Simulation summary

Calculations on GeC [R-3m] (under biaxial strain of +3% in the (10-10) plane) with WC yield a V/N of 13.0 Å3/atom.
Calculations on MgRuPdIn [F-43m] (under biaxial strain of -1.6% in the (111) plane) with optB88-vdW yield a V/N of 16.2 Å3/atom.
With DFT-PBEsol, we obtain for GaInAsSb [Pmm2] a V/N of 28.4 Å3/atom.
Calculations on Ti2CuSn [P4/mmm] with AM05 yield a V/N of 16.0 Å3/atom.